{"formula": "gaseous Ir(C4H6)⁻", "case": "singlet, anion of: (butadiene)iridium", "xc": "ωB97X-D3(BJ)", "q_Hirshfeld(Ir) [e]": -0.35, "Hirshfeld charge on the butadiene ligand [e]": -0.65}
{"formula": "TiO2 in the anatase structure", "case": "(001) film at +3% biaxial strain, space group P41212, the ideal anatase cell's axes a ≤ b", "xc": "r2SCAN+rVV10", "remark": "not checked against measurements", "cell parameter a [Å]": 3.888, "unit cell parameter b [Å]": 3.888, "length of lattice vector c [Å]": 9.161, "volume per formula unit [Å³]": 34.62}
{"formula": "H/Ge(001)-(2×1)", "case": "reaction Ge2H6(g) + H* → GeH3* + GeH4(g) (exchange with a surface group; the molecule's Ge atom gives one of its own H atoms to the leaving group, and takes the surface's) at a surface Ge atom, A = 2.56 nm² per surface cell", "xc": "transition-state theory on rev-vdW-DF2//r2SCAN+rVV10", "remark": "not checked against measurements", "log10 of the rate in s⁻¹ per unoccupied site for gas-phase reactant at 1 Torr crossing the barrier at 300 °C": -6.8, "log10 of the rate in s⁻¹ per unoccupied site for gas-phase reactant at 1 Torr crossing the barrier at 400 °C": -5.3, "log10 of the rate in s⁻¹ per unoccupied site for gas-phase reactant at 1 Torr crossing the barrier at 500 °C": -4.1, "log10 k_ads→TS (k in s⁻¹) at 300 °C": 1.7, "log10 k_ads→TS (k in s⁻¹) at 400 °C": 3.5, "log10 k_ads→TS (k in s⁻¹) at 500 °C": 4.9}
{"formula": "Rh", "sg": "Fm-3m", "case": "suspended (111)-oriented film, 0.66 nm in thickness,, slab of 3 atomic layers, ordered N adlayer (8 atoms/nm²) on the top surface, 300 K, transport along [10-1]", "xc": "RPBE on rescaled r2SCAN geometries", "remark": "not checked against measurements; functionals differ widely on its moments", "ballistic conductance per unit width at E − E_F = -0.2 eV [G₀/nm]": 12.4, "ballistic conductance per unit width at E − E_F = -0.1 eV [G₀/nm]": 11.8, "ballistic conductance per unit width at E − E_F = +0.1 eV [G₀/nm]": 10.5, "ballistic conductance per unit width at E − E_F = +0.2 eV [G₀/nm]": 11.0}
{"formula": "ScPtGa", "sg": "Pnma", "case": "r²SCAN meta-GGA geometry, axes labelled c, a, b from longest to shortest", "xc": "r2SCAN + Boltzmann transport with a constant mean free path", "remark": "this method missed its lab check; the bands' parts of the mean Hall coefficient nearly cancel, so unequal scattering could change even its sign; so anisotropic that a polycrystal's value can lie far from the mean", "apparent carrier conc. n_Hall at 295 K (from magnitude of avg. R_H) [×10²² cm⁻³]": 7.96, "carrier Hall mobility normalised to a mean free path of 1 nm at 295 K [cm²/Vs]": 0.579}
{"formula": "adsorbate-free Mo(110)", "case": "C atom (bonded to 3 H and C; one of 3 alike) of intact adsorbed tBuCOOH, at a coverage of 0.89/nm²", "xc": "RPBE ΔSCF on r2SCAN+rVV10 geometries", "remark": "its lab check passed, but had no case like this", "C 1s binding energy (referenced to the Fermi level, calibrated to one measured line) [eV]": 284.56}
{"formula": "bare Ru(0001)", "case": "tetrakis(dimethylamido)hafnium adsorbed on a full inhibitor layer of N,N-dimethylaniline (bound by PhNMe2 → C8H10N* + ½ H2; 1.9 per nm²), 1.57 nm² cell", "xc": "r2SCAN+rVV10", "closest-contact distance r_min from adsorbate H to inhibitor H [Å]": 2.11, "z(Hf, precursor) − z(top heavy atom, undisturbed layer) [Å]": 3.0, "net Bader charge on the adsorbed molecule [e]": 0.00}
{"formula": "gas-phase reaction Sn(NHtBu)4 → Sn(NH2)(NHtBu)3 + Me2C=CH2", "xc": "transition-state theory on r2SCAN-D4//PBE0-D3(BJ)", "remark": "not checked against measurements", "lg(k∞/s⁻¹) at T = 200 °C": -15.3, "lg(k∞/s⁻¹) at T = 300 °C": -10.4, "lg(k∞/s⁻¹) at T = 400 °C": -6.9}